Relaxed structures from a DFT study of the reaction SiF4* → SiF3* + F* on Si-terminated Mo3Si(110) precovered with 14.8 F per nm²

They can include metastable forms and reference structures, such as a clean host or a free molecule. Learned potentials proposed many of the starting structures, and made any amorphous part.

A slab (F20Mo48Si24), relaxed in rev-vdW-DF2 with the first 32 atoms held:
92
Lattice="11.9807 0 0 -3.9936 11.2955 0 0 0 25" pbc="T T F"
Si 5.99 0 6
Si 9.984 1.412 6
Si 1.997 2.824 6
Si 5.99 4.236 6
Si -1.997 5.648 6
Si 1.997 7.06 6
Si 5.99 8.472 6
Si -1.997 9.884 6
Mo 0.499 0.706 6.865
Mo 3.494 0.706 6.865
Mo -0.499 3.53 6.865
Mo 8.486 3.53 6.865
Mo 4.493 6.354 6.865
Mo 7.488 6.354 6.865
Mo 0.499 9.178 6.865
Mo 3.494 9.178 6.865
Mo 7.987 0.706 7.729
Mo 5.99 2.118 7.729
Mo 3.994 3.53 7.729
Mo 1.997 4.942 7.729
Mo 0 6.354 7.729
Mo -1.997 7.766 7.729
Mo 7.987 9.178 7.729
Mo 5.99 10.589 7.729
Mo 1.498 2.118 8.594
Mo 10.483 2.118 8.594
Mo 6.489 4.942 8.594
Mo 9.485 4.942 8.594
Mo 2.496 7.766 8.594
Mo 5.491 7.766 8.594
Mo -1.498 10.589 8.594
Mo 1.498 10.589 8.594
Si 4 1.428 9.413
Si 7.972 2.852 9.446
Si 0.013 4.258 9.447
Si 3.993 5.611 9.416
Si 8.004 7.073 9.412
Si -0.02 8.455 9.409
Si 4.022 9.901 9.399
Si 7.99 11.282 9.421
Mo 6.545 0.784 10.286
Mo 9.43 0.657 10.43
Mo 5.438 3.442 10.406
Mo 2.485 3.622 10.423
Mo 1.479 6.344 10.368
Mo -1.462 6.403 10.4
Mo -2.53 9.123 10.399
Mo 6.557 9.263 10.389
Mo 2.02 9.199 11.015
Mo 2 0.762 11.081
Mo -0.05 2.09 11.098
Mo 9.997 3.496 11.071
Mo 6.025 6.417 11.057
Mo 4.011 7.773 11.059
Mo -0.018 10.58 11.105
Mo 8.032 4.946 11.181
Mo 4.375 1.886 12.015
Mo 7.586 2.139 12.039
Mo 0.442 4.913 12.022
Mo 3.55 5.25 12.005
Mo 8.296 7.638 11.977
Mo -0.252 7.825 11.961
Mo 4.281 10.387 11.995
Mo 7.675 10.716 12.005
Si 6.05 4.28 12.705
Si 1.996 11.291 12.654
Si 1.846 2.236 13.228
Si 5.538 8.183 13.159
Si 10.419 1.781 13.251
Si -1.166 10.224 13.315
Si 9.155 5.246 13.396
F 7.135 8.615 13.646
F -1.19 5.115 13.696
F 0.724 6.637 13.683
F -2.798 10.164 13.703
F 8.819 1.545 13.794
F 1.307 3.753 13.761
F 4.858 4.785 13.81
F 10.862 0.241 13.864
F 3.436 2.509 13.872
F 6.629 3.181 13.868
Si 2.456 6.646 13.853
F 9.061 6.878 13.901
F -0.899 8.637 13.898
F 4.977 9.671 13.899
F 2.545 8.22 14.204
F 1.319 1.417 14.503
F 10.866 2.638 14.528
F 5.229 7.287 14.466
F -0.579 10.98 14.602
F 8.615 4.589 14.748
F 2.562 5.952 15.289
